Q: What does PBEsol + spin-orbit coupling + Landauer transport give for the hcp Hf (31-41) twin boundary (remark: the same calculation in r2SCAN missed its lab check)?
A: The RA is 2.86 fΩ m², the average probability of electron reflection is 59.1 % and the area-normalized Landauer conductance is 0.2065 ×10¹⁵ S/m².